Q: What does revTPSS give for Hf3Zr5N8 (space group P-6m2) (P-6m2 order with 12% unlike pairs) (remark: doubtful: it includes the strain energy of another functional's geometry)?
A: The energy difference ΔE with respect to the P-6m2 arrangement having 38% dissimilar-atom pairs is 1.158 meV/atom.

Task: estimate the rSCAN result for K3ClBr2 (space group P3m1, No. 156) (P3m1 atomic arrangement with 31% mixed pairs) (remark: doubtful: it includes the strain energy of another functional's geometry).
Answer: energy difference ΔE with respect to the P-6m2 arrangement having 38% dissimilar-atom pairs 0.703 meV/atom

Task: estimate the DFT-PBE result for Ca3SSe2 (space group P-6m2, No. 187) (P-6m2 atomic arrangement with 25% mixed pairs).
Answer: energy difference ΔE with respect to the P-6m2 arrangement having 38% dissimilar-atom pairs -10.08 meV/atom